monoclinic Ga3Al2As4Sb(0 1 0) (#8), d_slab = 4.1 Å by HSE12s → computed smallest valence-to-conduction band gap at the same k-point 2.367 eV
Ta3Ti2C5 (R-3m), Nb substituting for Ti, 16.7% Nb by DFT-PBEsol → DOS within ~0.4 eV of EF 0.295 states/eV per atom
orthorhombic MnSnSb2O8 (#65) by DFT-r2SCAN (remark: not the ground state) → DOS within ~0.4 eV of EF 0.155 states/eV per atom, spin polarization around the Fermi energy 89.27 %, maximum site-projected spin moment 4.235 Bohr magnetons
orthorhombic Mn2FePd3Ni6 (#38), neutral antisite manganese on the palladium sublattice (next to 2 Fe, 2 Mn, 6 Ni and 2 Pd), simulation box of 24 atoms by DFT-r2SCAN → average nearest-neighbor outward relaxation at the defect site -0.006 Å, maximum change in position of a host atom 0.069 Å
chalcopyrite CuGaTe2 (#122), titanium atom occupying a copper lattice site, 1 of 8 replaced by DFT-r2SCAN (remark: doubtful: the moment doesn't fit the electron count, so bands are partly filled on this k-mesh) → total magnetic moment per cell 2.185 Bohr magnetons, maximum site-projected spin moment 1.557 Bohr magnetons
AuAl8 (I4/mmm), (100) surface, 8.5 Å film by DFT-r2SCAN → computed bandgap 0.00 eV
zinc-blende MgSe, calcium atom occupying a magnesium lattice site, 1 of 27 replaced by DFT-PBEsol → energy of substitution -0.81 eV
Pt3Cu, slab cut parallel to the (110) plane, ~10 Å slab cut parallel to {100} of the cubic parent structure, with Pd occupying the outermost Pt sites by DFT-PBEsol → work function Φ 5.11 eV